Computed values

When an N vacancy in a TiN(001)–a-ZrO2–TiN(001) sandwich containing 5.2 surplus O atoms per nm² (electrode surface layer at interface 1, local coordination 5×Ti, areal concentration 8.6×10¹³ cm⁻²) is calculated with HSE06 hybrid DFT (remark: one site in one model; the defect moves or rebonds away from this site; includes another atom's leaving its site; includes a wider rearrangement of the stack; only its sign was checked against measurements), the electron barrier shift (positive for an increase in effective work function) is -0.21 eV. We ran DFT (PBEsol) on Al on N's site in a stack of monoclinic HfO2(001) between TiN(111) electrodes (in the electrode's outer plane at interface 1, at a site bonded to 6 Ti, 6.3×10¹³ per cm²) (remark: one site in one model; the defect moves or rebonds away from this site; the oxide holds a little charge at the Fermi level; only its sign was checked against measurements) and found that its electron barrier shift (positive for an increase in effective work function) is 0.04 eV.